Computed values

According to r²SCAN, monoclinic Bi23 Se24 Tc1 Te24 in No. 8 (remark: the magnetic order is undecided) has a max. atomic moment of 2.63 μB, a μ_0M_s of 0.02 T and a magnetic energy difference ΔE = E_other − EFM (lowest-energy other order) of 0.0 meV per magnetic atom.
At the a search for hops corrected in HSE06 (with a learned potential, which alone relaxed some or all structures) level, Ruddlesden-Popper barium orthoplumbate (ion: O, by: vacancy, directions: 1) (remark: here with no correction for the supercell's size) shows an O vacancy migration barrier along the lowest-energy path (HSE06) of 0.28 eV.
According to r2SCAN+rVV10, Sm16IrZn7Sb32 in I-42m has a formation energy of -0.9 eV/atom.
According to r²SCAN, the (112) surface of MoFe2B4 in Immm has a ΔE_ads of undissociated N2 at the r²SCAN level of -0.55 eV.
According to r2SCAN+rVV10, Al2Hf5N3 in R-3m has a theoretical E_gap of 0.0 eV.
At the r²SCAN level, G-type lanthanum pyrosilicate shows an ε∞ (r2SCAN) of 3.22.
According to G₀W₀@r2SCAN, with the vacuum from r2SCAN, orthorhombic Ge1 O4 Ti1(1 0 0) in No. 65 has an IP (G0W0) of 8.70 eV and a G0W0 electron affinity of 5.51 eV.
According to HSE06, orthorhombic potassium sulfocyanide (KSCN) in No. 62 has a theoretical E_gap of 5.3 eV.
According to r2SCAN+rVV10, hexagonal Ga3 Hf3 Sb3 Ti7 in No. 189 has a formation energy of -0.6 eV/atom.
At the the study of adsorption in HSE06 (starting from r2SCAN's structures) level, marcasite-type ruthenium diphosphide(1 0 1) in No. 58 shows a CO adsorption energy (HSE06) of -1.85 eV.
According to r2SCANh, CuZn7In16O32 in P-43m has a mean atomic volume of 13 Å³ per atom.
According to r²SCAN, Hf2ZrSi2 in P4/mbm has a shear modulus of 99 GPa and a tensile modulus of 242 GPa.
At the the study of a defect (r2SCAN+rVV10, against HSE06's band edges) level, Sb on Te's site in Cd7ZnTe8 in F-43m shows an E_form (mid-gap Fermi level, growth conditions favoring the defect) of 0.54 eV and a defect formation energy at mid-gap on the lowest-energy site under the most favorable growth conditions of 0.54 eV.
According to r²SCAN, orthorhombic Co1 Fe2 Sn3 in No. 65 has a theoretical E_gap of 0.0 eV.
At the r²SCAN level, cubic rubidium aluminate (RbAlO2) in No. 227 shows a ρ_calc of 3.71 g cm⁻³, an energy above the lowest-energy combination of other phases of 21 meV atom⁻¹ and a cohesive energy (E_coh) of 5.27 eV/atom.
According to r2SCAN+rVV10, the (101) surface of C2ONSF in Pca21 has an E_surf of 0.1 J m⁻².
According to RPBE, tetragonal Al4 Fe1 Mn3(1 0 4) in No. 123 has a RPBE molecular adsorption energy of N2 of -0.25 eV.
According to r²SCAN, monoclinic Ca7 Cu1 O16 V8(1 0 0) in No. 5 has an E_surf of 1.0 J m⁻².
At the r²SCAN level, trigonal C1 Hf6 O2(11-21) in No. 162 shows an E_surf of 1.8 J m⁻².
At the r2SCAN+rVV10 level, Mg2GeSiN4 in Pmn21 shows a formation energy of -1.1 eV/atom.
At the r2SCAN+U level, a neutral O vacancy in Li4Mn3Ti5O16 in P21 shows a change in total cell magnetization due to one vacancy of 0.00 μB.
According to r²SCAN, hexagonal Hf5 Ir3(10-12) in No. 178 has an E_surf of 2.2 J m⁻².
At the r²SCAN level, tetragonal Si1 Zr3(1 3 0) in No. 86 shows an E_surf of 2.0 J m⁻².
At the r²SCAN level, the (110) surface of GdYAl4 in F-43m shows a WF of 4.0 eV.